Computed values

1. monoclinic P21/c ZrO₂ with 9.38% cation-site Zn doping and 4.69% of O sites vacant for charge compensation, stress-free, one quasi-random Zr29Zn3O61 cell: r2SCAN+rVV10 average AIM (Bader) charge of Zn 1.38 e, average AIM (Bader) charge of Zr 2.67 e, average AIM (Bader) charge of O -1.34 e
2. rock salt Zn0.67Mg0.33O with Na on 4.17% of the cation sites and compensating vacancies on 2.08% of the O sites, stress-free, one quasi-random Zn30Mg16Na2O47 cell: r2SCAN+rVV10 average AIM (Bader) charge of Zn 1.31 e, average AIM (Bader) charge of Mg 1.75 e, average AIM (Bader) charge of Na 0.85 e, average AIM (Bader) charge of O -1.47 e
3. vacancy-compensated Ti-doped Zn₀.₆₇Mg₀.₃₃O in the layered hexagonal phase, kept flat, with 2.08% Ti and 2.08% vacancies per cation site, stress-free, one quasi-random Zn30Mg16TiO48 cell: r2SCAN+rVV10 average AIM (Bader) charge of Zn 1.30 e, average AIM (Bader) charge of Mg 1.74 e, average AIM (Bader) charge of Ti 2.27 e, average AIM (Bader) charge of O -1.44 e
4. w-ZnO with 4.17% Ti and 4.17% compensating vacancies on the cation sublattice, stress-free, one quasi-random Zn44Ti2O48 cell: r2SCAN+rVV10 average AIM (Bader) charge of Zn 1.29 e, average AIM (Bader) charge of Ti 2.21 e, average AIM (Bader) charge of O -1.28 e
5. wurtzite ZnO with 4.17% Sr on the cation sublattice, stress-free, one quasi-random Zn46Sr2O48 cell: r2SCAN+rVV10 average AIM (Bader) charge of Zn 1.28 e, average AIM (Bader) charge of Sr 1.55 e, average AIM (Bader) charge of O -1.30 e
6. cubic zinc-blende ZnO with Ti substituted on 2.08% of the cation sites and 2.08% of the cation sites left vacant for charge compensation, stress-free, one quasi-random Zn46TiO48 cell: r2SCAN+rVV10 average AIM (Bader) charge of Zn 1.28 e, average AIM (Bader) charge of Ti 2.21 e, average AIM (Bader) charge of O -1.27 e
7. layered hexagonal (held flat) ZnO with Ca on 8.33% of the cation sites, stress-free, one quasi-random Zn44Ca4O48 cell: r2SCAN+rVV10 average AIM (Bader) charge of Zn 1.30 e, average AIM (Bader) charge of Ca 1.52 e, average AIM (Bader) charge of O -1.32 e
8. monoclinic (P21/c) ZrO2 with Zn on 3.12% of the cation sites and compensating vacancies on 1.56% of the O sites, stress-free, one quasi-random Zr31ZnO63 cell: r2SCAN+rVV10 average AIM (Bader) charge of Zn 1.37 e, average AIM (Bader) charge of Zr 2.68 e, average AIM (Bader) charge of O -1.34 e
9. w-ZnO with 4.17% Hf and 4.17% compensating vacancies on the cation sublattice, stress-free, one quasi-random Zn44Hf2O48 cell: r2SCAN+rVV10 average AIM (Bader) charge of Zn 1.29 e, average AIM (Bader) charge of Hf 2.59 e, average AIM (Bader) charge of O -1.29 e
10. w-Zn₀.₆₇Mg₀.₃₃O with 2.08% S on the anion sublattice, stress-free, one quasi-random Zn32Mg16O47S cell: r2SCAN+rVV10 average AIM (Bader) charge of Zn 1.27 e, average AIM (Bader) charge of Mg 1.74 e, average AIM (Bader) charge of O -1.43 e, average AIM (Bader) charge of S -1.04 e
11. wurtzite ZnS with 25% Cd on the cation sublattice, stress-free, one quasi-random Zn36Cd12S48 cell: r2SCAN+rVV10 average AIM (Bader) charge of Zn 0.97 e, average AIM (Bader) charge of Cd 0.93 e, average AIM (Bader) charge of S -0.96 e
12. layered hexagonal (held flat) Zn0.67Mg0.33O with Sr on 8.33% of the cation sites, stress-free, one quasi-random Zn28Mg16Sr4O48 cell: r2SCAN+rVV10 average AIM (Bader) charge of Zn 1.29 e, average AIM (Bader) charge of Mg 1.74 e, average AIM (Bader) charge of Sr 1.50 e, average AIM (Bader) charge of O -1.46 e
13. zinc-doped ZrO₂ in the polar Pca2_1 phase, Zn on 3.12% of cation sites with compensating V_O on 1.56% of O sites, (001) film at -2% biaxial strain, one quasi-random Zr31ZnO63 cell: r2SCAN+rVV10 average AIM (Bader) charge of Zn 1.37 e, average AIM (Bader) charge of Zr 2.68 e, average AIM (Bader) charge of O -1.34 e
14. B3-type ZnO with cation-site occupancies of 4.17% Li and 4.17% In, stress-free, one quasi-random Zn44Li2In2O48 cell: r2SCAN+rVV10 average AIM (Bader) charge of Zn 1.28 e, average AIM (Bader) charge of In 1.81 e, average AIM (Bader) charge of Li 0.89 e, average AIM (Bader) charge of O -1.28 e
15. w-Zn₀.₆₇Mg₀.₃₃O with 8.33% In and 4.17% compensating vacancies on the cation sublattice, stress-free, one quasi-random Zn26Mg16In4O48 cell: r2SCAN+rVV10 average AIM (Bader) charge of Zn 1.28 e, average AIM (Bader) charge of Mg 1.74 e, average AIM (Bader) charge of In 1.86 e, average AIM (Bader) charge of O -1.43 e
16. zinc blende Zn₀.₆₇Mg₀.₃₃O doped with 8.33% Be on the cation sites, stress-free, one quasi-random Zn28Mg16Be4O48 cell: r2SCAN+rVV10 average AIM (Bader) charge of Zn 1.26 e, average AIM (Bader) charge of Mg 1.73 e, average AIM (Bader) charge of Be 1.76 e, average AIM (Bader) charge of O -1.46 e
17. wurtzite ZnO with 16.7% Mg on the cation sublattice, (0001) film at -3% biaxial strain, one quasi-random Zn40Mg8O48 cell: r2SCAN+rVV10 average AIM (Bader) charge of Zn 1.28 e, average AIM (Bader) charge of Mg 1.73 e, average AIM (Bader) charge of O -1.36 e
18. a random zinc-blende Cd0.5Zn0.5Te alloy: r2SCAN mean Bader partial charge of Zn 0.62 e, mean Bader partial charge of Cd 0.61 e, mean Bader partial charge of Te -0.61 e
19. monoclinic P21/c Hf₀.₅Zr₀.₅O₂ with 3.12% cation-site Zn doping and 1.56% of O sites vacant for charge compensation, clamped to the polar phase's (001) plane at +2% biaxial strain, in its own lowest orientation, one quasi-random Zr16Hf15ZnO63 cell: r2SCAN+rVV10 average AIM (Bader) charge of Zn 1.37 e, average AIM (Bader) charge of Hf 2.72 e, average AIM (Bader) charge of Zr 2.68 e, average AIM (Bader) charge of O -1.35 e
20. wurtzite ZnO with Ca on 25% of the cation sites, (0001) film at +1% biaxial strain, one quasi-random Zn36Ca12O48 cell: r2SCAN+rVV10 average AIM (Bader) charge of Zn 1.27 e, average AIM (Bader) charge of Ca 1.54 e, average AIM (Bader) charge of O -1.34 e
21. h-BN-like ZnO with 33.3% Mg substitution on the cation sublattice, layers constrained to be planar, clamped to the wurtzite phase's (0001) plane at +1% biaxial strain, one quasi-random Zn32Mg16O48 cell: r2SCAN+rVV10 average AIM (Bader) charge of Zn 1.30 e, average AIM (Bader) charge of Mg 1.74 e, average AIM (Bader) charge of O -1.44 e
22. zinc blende ZnO doped with 25% Ca on the cation sites, stress-free, one quasi-random Zn36Ca12O48 cell: r2SCAN+rVV10 average AIM (Bader) charge of Zn 1.26 e, average AIM (Bader) charge of Ca 1.53 e, average AIM (Bader) charge of O -1.33 e
23. w-ZnO with 12.5% In and 6.25% compensating vacancies on the cation sublattice, stress-free, one quasi-random Zn39In6O48 cell: r2SCAN+rVV10 average AIM (Bader) charge of Zn 1.29 e, average AIM (Bader) charge of In 1.87 e, average AIM (Bader) charge of O -1.28 e
24. vacancy-compensated Zn-doped Hf₀.₅Zr₀.₅O₂ in the antipolar Pbca structure, 6.25% Zn on cation sites, 3.12% V_O on O sites, stress-free, one quasi-random Hf15Zr15Zn2O62 cell: r2SCAN+rVV10 average AIM (Bader) charge of Zn 1.36 e, average AIM (Bader) charge of Hf 2.72 e, average AIM (Bader) charge of Zr 2.69 e, average AIM (Bader) charge of O -1.35 e